crystal, space group, system, functional, remark, result
CaTiSiO5, "C2/c, No. 15", hydrogen interstitial, HSE06, further charges may be stable, transition level above valence band (+1/0) 4.18 eV; transition level below conduction band (+1/0) 0.51 eV
β-B2O3(1 0 0) surface, -, "top layer O, then B, from the bulk band edges", HSE06, -, electron affinity -0.3 eV
Ni7Ir(1 1 0) surface, "Fm-3m, No. 225", "top layer 2 Ni (out of Ni3Ir), then 4 Ni", r²SCAN, -, work function 4.5 eV
MgSiP2, "Pna2_1, No. 33", phosphorus interstitial, r2SCAN with HSE06 band edges, further charges may be stable, transition level above valence band (0/-1) 1.22 eV; transition level below conduction band (0/-1) 1.33 eV